First-principles data

## orthorhombic La2O5Sn (#55)
HISS results
Voigt–Reuss–Hill shear modulus: 75.40 GPa
VRH Young's modulus: 197.3 GPa
polycrystalline Poisson's ratio ν (Hill average): 0.308
vL (polycrystal): 6.066 km s⁻¹
polycrystalline transverse sound velocity: 3.193 km s⁻¹
ΘD (elastic): 447.8 K

## Sr2AuN (P21/m)
PET-OMat-S (machine-learned potential) results
Voigt–Reuss–Hill shear modulus: 22.84 GPa
VRH Young's modulus: 58.47 GPa
polycrystalline Poisson's ratio ν (Hill average): 0.280
vL (polycrystal): 3.356 km s⁻¹
polycrystalline transverse sound velocity: 1.855 km s⁻¹
ΘD (elastic): 212.9 K

## hexagonal AsHfPZr (#187)
PET-OMat-S (machine-learned potential) results
Voigt–Reuss–Hill shear modulus: 79.67 GPa
VRH Young's modulus: 199.2 GPa
C11: 206.0 GPa
C12: 83.10 GPa
C13: 98.99 GPa
C33: 227.2 GPa

## tetragonal Al11Cu5 (#99)
PET-MAD-S 1.6 (machine-learned potential) results
Voigt–Reuss–Hill shear modulus: 49.51 GPa
VRH Young's modulus: 128.1 GPa
C11: 183.1 GPa
C12: 66.11 GPa
C13: 62.33 GPa
C33: 180.6 GPa